Calculated properties

Compound & System & Theory & Remark & Result \\
\hline
low-cristobalite SiO2(101) carrying 4.9 single silanol (≡Si–OH) sites per nm² & etch step (*O)3GeF + H2O(g) → (*O)2GeF(OH) + *OH (H2O breaking the Ge-O back bond; Ge in place of the reacting Si atom), in-plane cell area of 1.63 nm² & r2SCAN+rVV10 & - & length of the newly formed Ge–O bond in the product 1.75 angstrom; length of the newly formed O–H bond in the product 0.98 angstrom \\
H/Si0.5Ge0.5(100)-(2×1) at a coverage of one H on each dimer atom & etch step (*Si)2(*SiH)Ge(OH) + H2O(g) → (*Si)(*SiH)Ge(OH)2 + *SiH (H2O breaking the Ge-Si back bond), 1.22 nm² slab cell, reaction at the Ge with starting bonds of 1.81 Å to O and 2.40, 2.42 and 2.46 Å to Si, of which the 2.42 Å one is cleaved & r2SCAN+rVV10 & one random arrangement of the alloy & length of the newly formed Ge–O bond in the product 1.80 angstrom; length of the newly formed Si–H bond in the product 1.48 angstrom \\
slab of Ge(111) whose top-layer atoms are each capped with one H & etch step (*Ge)3GeH + H2O(g) → (*Ge)2GeH(OH) + *GeH (H2O breaking the Ge-Ge back bond), in-plane cell area of 1.25 nm² & r2SCAN+rVV10 & - & length of the newly formed Ge–O bond in the product 1.82 angstrom; length of the newly formed Ge–H bond in the product 1.54 angstrom \\